RPBE run on Ru in P63/mmc, periodically ordered alloy containing 1 Re_Ru per 16 Ru lattice sites, P-6m2 Ru15Re simulation cell, zero net charge finished: mean lattice constant a (of the host's cell) = 2.738 Å, mean lattice constant c (of the host's cell) = 4.321 Å
rev-vdW-DF2 run on decomposition of surface-bound Ir(CH2CHCH2)3 to surface-bound Ir(CH2CHCH2)2(CH2CCH2) and H on Ir(211) with 7.7 coadsorbed O atoms per nm², in-plane cell area 1.82 nm² finished: C-H distance in the transition state (breaking bond) = 1.65 Å, magnitude of the transition state's imaginary frequency (rigid slab) = 526 cm-1, net Bader charge on the adsorbate in the transition state = -0.02 e, zero-point correction to the forward barrier = -0.27 eV
r2SCAN run on Ru2Al3 in I4/mmm, free-standing 0.77 nm diameter [110] nanowire, 15 atoms per repeat, as Al9Ru6, 300 K, current along the wire, by projection on atomic spheres finished: share of the ballistic conductance (on the undercoordinated atoms) = 99.0 %
r2SCAN run on monoclinic O2Zr, H_i-Hf_Zr, in the q = -1 charge state finished: Bader charge of O (one atom 2.9 Å from the defect's centre) = -1.34 e, Bader charge of O (one atom 3.0 Å from the defect's centre) = -1.36 e, Bader charge of O (one atom 3.1 Å from the defect's centre) = -1.30 e, Bader charge of O (one atom 3.2 Å from the defect's centre) = -1.30 e, Bader charge of O (one atom 3.4 Å from the defect's centre) = -1.36 e, Bader charge of O (one atom 3.6 Å from the defect's centre) = -1.29 e